[DFT-PBE] Li2SrGa2 (space group I4/mmm): DOS within ~0.2 eV of E_F = 0.310 states/eV per atom
[revPBE] TiAgAl2 (space group P4/mmm), P = 3 GPa: DOS within ~0.2 eV of E_F = 0.485 states/eV per atom, average v_F = 4.555 10⁵ m/s
[r2SCAN+rVV10] Ba2SnRuO6 (space group P4/mmm): DOS within ~0.2 eV of E_F = 0.189 states/eV per atom, DOS spin polarization near E_F = -68.85 %, largest local magnetic moment (spin contribution) = 1.607 μ_B
[DFT-PBE] Mo3N2 (space group R3m): DOS within ~0.2 eV of E_F = 0.551 states/eV per atom